HSE06 gives Cl on C's site in 4H-SiC in P63mc (4H polytype, charge 0, spin 1/2, on the hexagonal site of C, about Cs symmetry, nucleus: Cl with 3 Si at 2.20 to 2.51 Å, part of the defect, 2.51 Å from the atom with the most spin) (remark: the isotropic part lacks core polarization; in a test radical the isotropic part was over 25% off the all-electron value) an isotropic ³⁵Cl hyperfine coupling a of 42.3 MHz and an axial ³⁵Cl hyperfine coupling b (A∥ = a + 2b) of 2.23 MHz.